At the HISS level, an O vacancy near the interface of amorphous HfO2 on amorphous In3GaZn2O8 (5.5 Å into the amorphous In3GaZn2O8 from interface 2, at a site bonded to 1 Ga + 1 In + 1 Zn) (remark: one site in one model; a nearby site is lower; a lower state of another sort isn't counted; not converged with the cell's size; a lower structure may be missing; the same calculation in HSE06 missed its lab check) shows an effective correlation energy U_eff at charge state +1 of -0.60 eV.
At the DD-PBE0 level, N on O's site in amorphous In-Ga-Zn oxide (In:Ga:Zn = 2:1:1) (at an O site originally bonded to Zn at 1.92 Å, Zn at 2.02 Å, In at 2.09 Å, In at 2.15 Å) (remark: a learned potential made the glass; not checked against measurements, and a related check on crystals missed; a single hole may be bound too weakly; one site in one model) shows an effective two-electron correlation energy (U_eff) of -0.56 eV.